Calculated properties

GGA-PBEsol gives the (110) surface of V4CrMn3 (space group P4/mmm) (4.0 Å film) a theoretical band gap of 0.00 eV. DFT-LDA gives V5Co(010) (space group Cmmm) (6.1 Å thick) a theoretical band gap of 0.00 eV. HSE predicts that TaIrNi4 (space group F-43m) has a theoretical band gap of 0.00 eV. HSE gives Cs3AuGe4(100) (space group Pmmn) (17.8 Å thick) a theoretical band gap of 0.76 eV. HSE gives a (100) film of AgCu7 (approximately 7 Å thick) a theoretical band gap of 0.00 eV. HSE gives the (110) surface of Zr8N2O3 (space group C2/m) (5.5 Å film) a theoretical band gap of 0.00 eV. SCAN+rVV10 predicts that CaNi4Si2 (space group P42/mnm) has a theoretical band gap of 0.00 eV. HSE predicts that Nb2IrCo3 (space group P63/mmc) has a theoretical band gap of 0.00 eV. PBEsol+D3 predicts that ordered Mg0.5Hg0.5S(010) (space group Cm) (8.2 Å thick) has a theoretical band gap of 1.78 eV. GGA-PBEsol gives TiMnFeAl (space group F-43m) a theoretical band gap of 0.00 eV. HSEsol gives the (110) surface of Fe5WSi4 (space group P4/mmm) (7.7 Å film) a theoretical band gap of 0.00 eV. MVS predicts that V2Al3 (space group P4132) has a theoretical band gap of 0.00 eV.